Calculated properties

crystal	space group	case	theory	calculated energy gap [eV]	experimental value
zinc-blende ZnSe	F-43m	+3.6% biaxial strain in the (001) plane	GW (G0W0 from PBEsol)	1.98	unstrained ZnSe (F-43m): band gap 2.7 eV (bulk)
alpha-tin	-	at p = 6 GPa	LDA	0.00	Sn (α, Fd-3m) at ambient pressure: band gap 0.0 eV (0 K)
HfZrTiSiO8	I-4m2	+1% biaxial strain in the (110) plane	HSE03	5.01	-
orthorhombic In2AlN3	Immm	cell parameters taken from Sc2AlN3	PBEsol	1.60	-